compound; system; method; remark; result
Mo/N-terminated β-Mo2N(001) with adsorbed MoOCl; -; optB88-vdW//rev-vdW-DF2; the same calculation in rev-vdW-DF2 missed its lab check; "adsorption energy (negative if bound) -5.88 eV; formation energy (against Mo(s), HCl(g), H2O(g) and H2(g)) -2.72 eV"
dicobalt hexacarbonyl tert-butylacetylene adsorbed on Ru(0001), with a full layer of H in fcc hollows; coverage 0.63 per nm², intact; vdW-DF2; not checked against measurements; adsorption energy (negative if bound) -0.75 eV
CH2CHCHCH2 adsorbed on the Ir (211) facet; -; r2SCAN+rVV10//rev-vdW-DF2; the same calculation in rev-vdW-DF2 missed its lab check; "adsorption energy (negative if bound) -3.80 eV; formation energy (against CH4(g) and H2(g)) 1.55 eV"
Al(CH3CH(CH2)CH3)3 adsorbed on Al/Ni-terminated NiAl(110) precovered with 3.0 (Cp) per nm²; 1.64 nm² cell; rev-vdW-DF2; "this method missed its lab check on clean surfaces; it may split as it lands"; adsorption energy (negative if bound) -1.06 eV
HBr adsorption complex on fully NH-terminated TiN(111), the NH sitting in the following N layer positions; coverage 1.08 × 10¹⁴ cm⁻², molecular state; r2SCAN+rVV10; "not checked against measurements; an idealized termination; at best metastable, as a reacted form is lower in r2SCAN+rVV10"; adsorption energy (negative if bound) -0.37 eV
HCl adsorbed on the hydroxylated (0001) surface of α-Al2O3, with 15.3 bridging OH groups per nm²; coverage 0.73 × 10¹⁴ cm⁻², molecular state; RPA@PBEsol//r2SCAN+rVV10; "not checked against measurements; at best metastable, as a reacted form is lower in r2SCAN+rVV10"; adsorption energy (negative if bound) -0.25 eV
SiCl2 adsorbed on the W (110) facet; -; RPBE//rev-vdW-DF2; "the same calculation in rev-vdW-DF2 missed its lab check; some starts fell apart, so it may be short-lived"; "adsorption energy (negative if bound) -2.14 eV; formation energy (against HCl(g), SiH4(g) and H2(g)) -2.22 eV"
AsH3 adsorbed on a free sheet of graphene; coverage 0.77 per nm², intact; r2SCAN+rVV10; not checked against measurements; adsorption energy (negative if bound) -0.20 eV
SiCl4 adsorbed on α-cristobalite SiO2(101) with 4.9 OCH3 per nm²; coverage 0.61 per nm², intact; RPA+rSE@PBEsol//r2SCAN+rVV10; "not checked against measurements; distant slab atoms move, so it may depend on the cell's size; at best metastable, as a reacted form is lower in r2SCAN+rVV10"; adsorption energy (negative if bound) -0.36 eV
H2O adsorbed on Si(111), with one F on each top Si atom; coverage 0.87 per nm², intact; rev-vdW-DF2//r2SCAN+rVV10; "not checked against measurements; an idealized termination"; adsorption energy (negative if bound) -0.20 eV
O3 on the clean bixbyite In2O3(111) surface; coverage 0.56 × 10¹⁴ cm⁻², molecular state; RPBE-D3//r2SCAN+rVV10; at best metastable, as a reacted form is lower in r2SCAN+rVV10; adsorption energy (negative if bound) -0.35 eV
NH3 precursor or reactant on a fluorinated hexagonal wurtzite ZnO(10-10) surface with 11.9 fluorine atoms per nm²; coverage 0.75 × 10¹⁴ cm⁻², molecular state; RPA+rSE@PBEsol//r2SCAN+rVV10; "not checked against measurements; the surface is metastable, as it has a lower form; a bond of the surface opens"; adsorption energy (negative if bound) -1.24 eV
RuCp2 adsorbed on bare θ-TaN(0001), ending in Ta; coverage 1.12 × 10¹⁴ cm⁻², molecular state; vdW-DF2; "the same calculation in r2SCAN+rVV10 missed its lab check; partly dissociated, with a bond stretched by over 18%; the surface is metastable, as it has a lower form"; adsorption energy (negative if bound) -1.84 eV
Cl2/OH:4H-SiC(0001), with each top-layer Si bonded to a single OH; coverage 1.02 × 10¹⁴ cm⁻², molecular state; RPBE-D3//r2SCAN+rVV10; "not checked against measurements; an idealized termination"; adsorption energy (negative if bound) -0.21 eV
HF on the Si-terminated tetragonal MoSi2(112) surface at an initial F coverage of 14.5 atoms/nm²; supercell area of 1.24 nm²; rev-vdW-DF2; "this method missed its lab check on clean surfaces; the surface itself rearranges; an adsorbed state may be short-lived; the layer has a lower arrangement that the search missed; may include a further rebuilding of the surface"; "adsorption energy (negative if bound) -0.29 eV; change in adsorption energy from the clean surface (positive if weaker) -0.03 eV"
AlHMe2 adsorbed on bare RuAl(110); coverage 1.00 × 10¹⁴ cm⁻², molecular state; rev-vdW-DF2; "the same calculation in r2SCAN+rVV10 missed its lab check; partly dissociated, with a bond stretched by over 18%; counts from the monomer, though the vapour can be largely dimers; at best metastable, as a reacted form is lower in r2SCAN+rVV10"; adsorption energy (negative if bound) -2.60 eV
chd adsorbed on Rh(111) precovered with 1.9 acac per nm²; 1.57 nm² cell, acac: acetylacetonate, chd: 1,3-cyclohexadiene; rev-vdW-DF2; this method missed its lab check on clean surfaces; adsorption energy (negative if bound) -2.04 eV
MoO2Cl2 adsorbed at the bare (001) face of monoclinic HfO2; coverage 0.95 × 10¹⁴ cm⁻², molecular state; ωB97M-V//r2SCAN+rVV10; "not checked against measurements; partly dissociated, with a bond stretched by over 18%; the surface is metastable, as it has a lower form; at best metastable, as a reacted form is lower in r2SCAN+rVV10; a bond of the surface opens"; adsorption energy (negative if bound) -3.91 eV
Mo((CH3)3CN)2Cl2 adsorbed on Mo(110) precovered with 6.8 N per nm²; supercell area of 1.75 nm²; r2SCAN+rVV10//rev-vdW-DF2; "the same calculation in rev-vdW-DF2 missed its lab check on clean surfaces; the surface itself rearranges; the layer rearranges into a higher form than its reference, and a lower one may exist; it may split as it lands"; adsorption energy (negative if bound) -3.85 eV
Al/Co-terminated CoAl(110) with adsorbed AlClF2; -; RPBE//rev-vdW-DF2; the same calculation in rev-vdW-DF2 missed its lab check; "adsorption energy (negative if bound) -1.17 eV; formation energy (against Al(s), HCl(g), HF(g) and H2(g)) -4.48 eV"
Mo(CO)6 adsorbed on bare bixbyite Y2O3(111); coverage 0.52 per nm², intact; rev-vdW-DF2//r2SCAN+rVV10; not checked against measurements; adsorption energy (negative if bound) -1.69 eV
CH3OH on the Si-terminated (110) surface of Mo5Si3; -; optB88-vdW//rev-vdW-DF2; the same calculation in rev-vdW-DF2 missed its lab check; "adsorption energy (negative if bound) -0.67 eV; formation energy (against CH4(g), H2O(g) and H2(g)) 0.48 eV"
CH3Cl on (010)-oriented ScSi with a mixed Sc/Si terminating layer (crystal axes chosen so that c < a < b); -; optB88-vdW//rev-vdW-DF2; "the same calculation in rev-vdW-DF2 missed its lab check; the program warned about an electronic state"; "adsorption energy (negative if bound) -0.67 eV; formation energy (against CH4(g), HCl(g) and H2(g)) 0.15 eV"
Ni/Si-terminated NiSi(111) with adsorbed SiCl3CH3; -; optB88-vdW//rev-vdW-DF2; the same calculation in rev-vdW-DF2 missed its lab check; "adsorption energy (negative if bound) -0.56 eV; formation energy (against CH4(g), SiH4(g), HCl(g) and H2(g)) -3.01 eV"
O2 adsorbed on hydroxylated hexagonal La2O3(0001), with 10.0 OH per nm²; coverage 0.83 per nm², intact; RPBE-D3//r2SCAN+rVV10; "not checked against measurements; one of several forms of this termination; the surface is metastable, as it has a lower form"; adsorption energy (negative if bound) -0.12 eV
TaF3 on the Al-terminated (110) surface of Al3Ta; -; optB88-vdW//rev-vdW-DF2; the same calculation in rev-vdW-DF2 missed its lab check; "adsorption energy (negative if bound) -3.38 eV; formation energy (against Ta(s), HF(g) and H2(g)) -4.35 eV"
SiMe3(NHSiMe3) adsorbed on bare monoclinic ZrO2(-111); coverage 0.75 × 10¹⁴ cm⁻², molecular state; HSE06-D3//r2SCAN+rVV10; "not checked against measurements; at best metastable, as a reacted form is lower in r2SCAN+rVV10"; adsorption energy (negative if bound) -1.66 eV
C2H4 adsorbate on dimerized Si0.5Ge0.5(100), 2×1 reconstruction, every dimer atom carrying exactly one H; coverage 0.82 × 10¹⁴ cm⁻², molecular state; HSE06-D3//r2SCAN+rVV10; "not checked against measurements; one random arrangement of the alloy; at best metastable, as a reacted form is lower in r2SCAN+rVV10"; adsorption energy (negative if bound) -0.23 eV
Cu(hfac)2 adsorbed on Cu(111); hfac: hexafluoroacetylacetonate; optB88-vdW//rev-vdW-DF2; the same calculation in rev-vdW-DF2 missed its lab check; "adsorption energy (negative if bound) -2.04 eV; formation energy (against Cu(s), H2O(g), CH4(g), HF(g) and H2(g)) 17.90 eV"
AsH3 adsorbed at the bare (100) facet of MgO; coverage 0.71 × 10¹⁴ cm⁻², molecular state; HSE06-D3//r2SCAN+rVV10; not checked against measurements; adsorption energy (negative if bound) -0.49 eV
HCl on hydroxylated β-Ga2O3(010) with 5.8 μ1-OH and 5.8 bridging OH per nm²; coverage 0.73 × 10¹⁴ cm⁻², molecular state; RPA+rSE@PBEsol//r2SCAN+rVV10; "not checked against measurements; at best metastable, as a reacted form is lower in r2SCAN+rVV10"; adsorption energy (negative if bound) -0.39 eV
WCl5 adsorbed on β-Si3N4(0001) with 6.0 OH and 6.0 NH per nm²; coverage 0.67 per nm², intact; ωB97M-V//r2SCAN+rVV10; "not checked against measurements; the surface is metastable, as it has a lower form; a bond of the surface opens"; adsorption energy (negative if bound) -1.86 eV